Task: estimate the PBEsol ΔSCF on r²SCAN+rVV10 geometries result for a surface Ru atom (bonded to O and 9 Ru, and to B of the adsorbate; 1.1 Å below the adsorbate-free surface's top heavy atom) beside intact adsorbed BCl3 on Ru(0001), with a quarter layer of O in hcp hollows (2×2) (coverage 0.99 per nm²) (remark: its lab check passed, but had no case like this; at best metastable, as a reacted form is lower).
Answer: Ru 3d5/2 binding energy (referenced to the Fermi level, calibrated to one measured line) 279.91 eV and Ru 3d5/2 core-level shift with respect to the substrate line -0.08 eV

Q: What does PBEsol ΔSCF on r²SCAN+rVV10 geometries give for a surface Ru atom (bonded to 6 Al and 4 Ru, and to F of the adsorbate; level with the adsorbate-free surface's top heavy atom) beside reacted ClF3 (split into Cl (on Al and Ru), F (on Al and Ru) and 2 × F (on Al)) on bare RuAl(110) (coverage 1.00 per nm²) (remark: its lab check passed, but had no case like this; its calibration, in a metal, may not carry over; other products may be lower)?
A: The Ru 3d5/2 binding energy (referenced to the Fermi level, calibrated to one measured line) is 278.52 eV.